DFT results

formula	symmetry	system	theory	formation enthalpy [eV]
TaZr3Te8	R-3m	neutral tellurium vacancy (next to 3 Zr), supercell size: 24 atoms, reference: pure elements	rVV10	2.95